DFT results

Zr3Ti2Ag intermetallic (space group P4/mmm, no. 123), (110) face, film thickness 10.8 Å
functional: HSE12
theoretical E_gap: 0.00 eV

BeGeSb2 (space group I-42d), Ga substituting for Ge, 1 in 10
functional: HSE06 hybrid DFT
theoretical largest E_g near the Fermi energy: 0.456 eV
theoretical HOMO-LUMO gap: 0.000 eV

LaYPt4Ni6 (space group Immm)
functional: HSE06 hybrid DFT
theoretical E_gap: 0.00 eV

(001)-oriented α-yttrium dicarbide surface, film thickness 6.1 Å
functional: HSE06 hybrid DFT
work function: 4.14 eV